At the AM05 level, ZrTaNb₂N₄ (#187) (uniaxial strain ε = +3% along [0001]) shows a density of states within about 0.2 eV of the Fermi energy of 0.230 states/eV per atom.

At the rSCAN level, Sc₂AuGaGe₂ (#25) shows a density of states within about 0.2 eV of the Fermi energy of 0.431 states/eV per atom.

According to DFT (LDA), Ru₂CoNi (#123) has a density of states within about 0.2 eV of the Fermi energy of 1.669 states/eV per atom, a spin polarization near the Fermi level of -36.28 % and a largest local magnetic moment (spin contribution) of 0.897 μ_B.

At the DFT-PBE level, CuBe4P3 (P-6m2) (at 1 GPa) shows a density of states within about 0.2 eV of the Fermi energy of 0.367 states/eV per atom.

At the vdW-DF-C09 level, PdCoNi₆ (#166) shows a density of states within about 0.2 eV of the Fermi energy of 1.626 states/eV per atom, a spin polarization near the Fermi level of -68.32 % and a largest local magnetic moment (spin contribution) of 1.846 μ_B.

At the vdW-DF2 level, Co₅Cu (#189) (uniaxial strain ε = +1.2% along [1-100]) shows a density of states within about 0.2 eV of the Fermi energy of 0.718 states/eV per atom, a spin polarization near the Fermi level of -60.95 % and a largest local magnetic moment (spin contribution) of 1.598 μ_B.

According to PBE+D3(BJ), CuSbS2 (Pmn21) has a density of states within about 0.2 eV of the Fermi energy of 0.089 states/eV per atom.

At the rev-vdW-DF2 level, TiSi₂C₂Sn (#156) shows a density of states within about 0.2 eV of the Fermi energy of 0.441 states/eV per atom, a spin polarization near the Fermi level of 29.71 % and a largest local magnetic moment (spin contribution) of 0.190 μ_B.